Within HSE06 ΔSCF on r2SCAN geometries, the Be(Ga)–Sn(Ga) complex in alpha-gallium nitride (charge 0, atom: N with 1 Be at 1.86 Å, 2 Ga at 1.95 Å and 1 Sn at 2.03 Å, 1.9 Å from the defect) (remark: such values missed their lab check) is found to have a core-level N 1s binding-energy shift (relative to the perfect crystal) of -0.01 eV.
Within TASK on r2SCAN geometries, InGaZnO₄ (R3m) containing 1.4×10²¹ cm⁻³ of Ce_In defects (11.1% of In sites) (crystal with separate Ga and Zn layers, neutral dopants in a periodic supercell, undoped r2SCAN lattice parameters, without SOC) (remark: not checked against measurements; dopant states pin the Fermi level, so the carrier count is an estimate) is found to have a share of the conduction band edge on Ce of 0.4 % and a spin splitting of the conduction band edge (minority minus majority) of 0.006 eV.
the gas-phase dissociative ionization e⁻ + W(CO)3(PH3) → W(CO)3 + PH3⁺ + 2 e⁻ was studied in CCSD(T)//ωB97X-D3(BJ) (remark: not checked against measurements), where its thermochemical threshold energy at 0 K equals 11.34 eV.
Pca2₁ Hf₀.₅Zr₀.₅O₂ with Ga on 3.12% and P on 3.12% of the cation sites (no applied stress, one SQS realization with cell contents Hf₁₅Zr₁₅GaPO₆₄) was studied in r2SCAN+rVV10 (remark: not checked against measurements), where its Hill bulk modulus equals 198 GPa and its Hill shear modulus equals 98 GPa.
the wet-etch step in which aqueous F⁻ with NH₄⁺ cleaves the Si-Si bond of Si(SiH₃)₃-SiH₃ (cluster model of Si) (adduct-free direct pathway, 1 M etchant as a preformed complex, 3 added explicit waters) was studied in ωB97M-V/SMD//B3LYP-D4 (remark: this method missed its lab check; no saddle was found, so a constrained structure stands in for it), where its Gibbs energy of the first transition state relative to the separated reactants (Si-F forms and Si-Si breaks, 25 °C) equals 130.9 kJ/mol.
Within r2SCAN ΔSCF on r2SCAN+rVV10 geometries, a C atom (bonded to 3 H and Al; one of 2 alike) of intact adsorbed AlMe2(OiPr) on amorphous SiO2 with 4.1 OH per nm² (coverage 0.69 per nm²) (remark: not checked against measurements; one small patch, and a learned potential made the glass; the surface is metastable, as it has a lower form; at best metastable, as a reacted form is lower) is found to have an initial-state part of the C 1s shift (relative to C bonded to 3 H and Al in gaseous AlMe2(OiPr)) of 0.09 eV.
An O atom (in CHO2; bonded to C, and to Hf of the surface; one of 2 alike) of reacted HCOOH (split into CHO2 (on Hf) and H (on O)) on clean (001)-oriented monoclinic HfO₂ surface (at a coverage of 0.95/nm²) was studied in PBEsol ΔSCF on r2SCAN+rVV10 geometries (remark: its lab check passed, but had no case like this; the surface is metastable, as it has a lower form; other products may be lower), where its core-level O 1s binding energy (from the vacuum level of the adsorbate-free surface, calibrated to one measured line) equals 538.34 eV and its core-level O 1s binding-energy shift (relative to the substrate's own line) equals 2.15 eV.
Within r2SCAN + transition-state theory, interstitial hydrogen in amorphous indium gallium zinc oxide (In:Ga:Zn = 3:2:1) (model 1 (174 atoms/cell)) (remark: a learned potential made the glass; the activation energy is too high, to judge by measurements) is found to have an activation energy of the defect's diffusivity (charge +1, 100 to 400 °C) of 1.01 eV and a log10 of the diffusivity's Arrhenius prefactor in cm²/s (charge +1, 100 to 400 °C) of -1.8.
Within PBEsol, the band of the O-H stretch of hydrogen-bonded OH bonded to Ti (the higher in wavenumber of 2 such; one mode per cell) on hydroxylated anatase TiO2(001), with 4.7 terminal OH per nm² (1.3 nm² cell) (remark: such values missed their lab check in r2SCAN+rVV10; the real surface's full reconstruction is left out) is found to have a harmonic wavenumber of 2707 cm-1.
W on Si's site near the interface of SiO2 on Si(001) (model 3) (1.4 Å deep in the a-SiO₂ layer measured from interface 2, bonded to 4 O) was studied in HSE06 (remark: one site in one model; one charge is only metastable; includes a wider rearrangement of the stack; this method missed its lab check), where its transition level above valence band of Si (0/-1) equals 1.86 eV, its transition level below conduction band of Si (0/-1) equals -0.73 eV, its transition level above valence band of amorphous SiO2 (0/-1) equals 5.92 eV and its transition level below conduction band of amorphous SiO2 (0/-1) equals 1.55 eV.
Within CCSD(T)//ωB97X-D3(BJ), the gas-phase dissociative ionization e⁻ + BMe3(PMe3) → BMe2(PMe3)⁺ + CH3 + 2 e⁻ (remark: not checked against measurements) is found to have a thermochemical threshold energy at 0 K of 8.44 eV.
Within r2SCAN+rVV10, one triplet O2 molecule in a-GeS₂ (at one cell's bottleneck, in a ring of 9 Ge and 9 S atoms, centred 2.48 Å from the nearest atom of the undisturbed glass, closest contact O to S 3.00 Å) (remark: not checked against measurements; a learned potential made the glass; the search can miss sites where the gas takes an electron or reacts; the top is approximate, as no saddle converged) is found to have a barrier to permeation (highest point of the easiest path through the glass, relative to the free gas) of 0.13 eV, a barrier to diffusion (highest point of the easiest path through the glass, relative to the lowest site) of 0.38 eV and a zero-point correction to the barrier to permeation of 0.03 eV.
The reaction H2S(g) → S(surface) + H2(g) on S-covered Si(100) at 13.5 S atoms/nm², starting from the clean p(2×2) buckled-dimer surface (lateral cell area of 1.18 nm²) was studied in RPBE//r2SCAN+rVV10 (remark: r2SCAN+rVV10 missed its lab check on metals; a rebuilt layer, which a real surface needn't reach), where its mean reaction energy (from zero up to this coverage) equals -1.02 eV.
Within r2SCAN+rVV10, the reaction C=C + NH3 → C(NH2)-CH of one molecule with one C=C bond in hydrogenated a-C containing 36 atom % H (C₉₆H₅₄ supercell) (at one 1.35 Å bond picked as typical, with the attacked C bonded to 3 C, and the double bond's other C to 1 H and 2 C at angles of 120° and 124° to the bond) (remark: this method missed its lab check on reaction energies; the glass is a bond-switching model) is found to have a free energy of reaction (each gas at 1 bar, 25 °C) of 1.42 eV, a free energy of reaction (each gas at 1 bar, 400 °C) of 2.11 eV and a free energy of reaction (each gas at 1 bar, 900 °C) of 3.00 eV.
An O atom (neighbours Zn at 1.97 Å (which has 4 O), Zn at 2.10 Å (5 O), In at 2.10 Å (6 O), In at 2.15 Å (5 O)) in amorphous oxide with a metal composition of In:Ga:Zn = 5:1:3 (melt-quench model no. 6, without defects, 1 eV smearing, energy calibration from the experimental ZnO peak position) was studied in r2SCAN with half a core hole (remark: not checked against measurements; a learned potential made the glass), where its peak cross-section of the O K-edge absorption (1st of 3 peaks) equals 0.99 Mb, its peak cross-section of the O K-edge absorption (2nd of 3 peaks) equals 0.84 Mb and its peak cross-section of the O K-edge absorption (3rd of 3 peaks) equals 0.92 Mb.
IrCl(CO)₃ on IrSi(011) (axes b < a < c), Si termination, precovered with 7.6 Si per nm² (simulation cell of 1.57 nm² in the surface plane) was studied in rev-vdW-DF2 (remark: an adsorbed state may be short-lived; it may split as it lands), where its shortest bond from adsorbate Ir to surface Si equals 2.49 Å, its shortest bond from adsorbate C to surface Si equals 1.89 Å, its shortest bond from adsorbate O to surface Si equals 1.72 Å, its shortest bond from adsorbate Cl to surface Si equals 2.46 Å, its longest Ir-C bond length within the adsorbate equals 2.09 Å and its longest C-O bond length within the adsorbate equals 1.44 Å.